Computed values

compound	space group	system	theory	remark	result
BaCd2Sb2	P-3m1	-	LDA	doubtful: it includes the strain energy of another functional's geometry	heat of formation -0.53 eV per atom
HfTi2N3	P-3m1	-	PBE	-	lattice parameter along the a axis 3.092 Å; c-axis length 7.492 Å
Al2CS	R3m	(11-20) surface, 6.9 Å film	PBEsol+D3(BJ)	-	E_vac − E_CBM 3.81 eV
B₄N₂AsP	P1, triclinic	substitutional C impurity at the N site (site 1 of 2), 12.5% C	LDA	-	density of states N(E) averaged over approximately E_F ± 0.4 eV 0.095 states/eV per atom
double perovskite strontium magnesium tungstate	I4/m, tetragonal	(100) face, 11.1 Å film	PET-OMAD-S+D3(BJ) (machine-learned potential)	-	specific surface energy 1.79 J m⁻²
CrMo3C2N2	P-6m2	-	r2SCAN	doubtful: it includes the strain energy of another functional's geometry	heat of formation -0.27 eV per atom
Ba2LaTaO6	C2/m	-	PBE	-	lattice parameter along the a axis 10.61 Å; cell length b 6.144 Å; c-axis length 6.208 Å; calculated density 6.925 g/cm3; ⟨d_NN⟩ 2.200 Å; β (conventional cell) 125.1 deg
NaAlSi	P4/nmm, tetragonal	substitutional Ge impurity at the Al site, 1 in 8	PBEsol	-	ΔE_sub 0.56 eV